Computed values

When a neutral Sc atom interacting with a neutral Br atom in vacuum (lowest state found, head-on (180° c.m. scattering), c.m. energies) is calculated with scalar-relativistic CCSD(T) (remark: not checked against measurements; less sure, as one determinant describes the pair poorly), the closest-approach distance at 100 eV is 1.054 angstrom.
When SiCl2 adsorbed on the clean Cu(111) surface (coverage 1.14 per nm², reacted: split into SiCl (on Cu) and Cl (on Cu), 1 Si-Cl bond opened) is calculated with vdW-DF2 (remark: the same calculation in r2SCAN+rVV10 missed its lab check; other products may be lower), the energy change on reactive adsorption of the gas-phase molecule (negative if exothermic) is -1.01 eV.
We ran ωB97M-V//ωB97X-D3(BJ) on gaseous Ge(GeH3)Cl3 (name: trichloro(germyl)germane) and found that its change in cation energy upon geometry optimization from the neutral structure is -0.74 eV and its energy of the relaxed anion relative to the anion at the neutral geometry is -1.27 eV.
When a Ga-on-Si substitution (Ga(Si)) in 4H-silicon carbide (Wyckoff 2b, 4 × C at ⟨d⟩ = 1.89 Å, all Δμ = 0 relative to the elements) is calculated with r²SCAN with HSE06 band edges (remark: not checked against measurements), the E_form (E_F at midgap) is 1.75 eV and the lowest-formation-energy charge state at midgap is -1 e.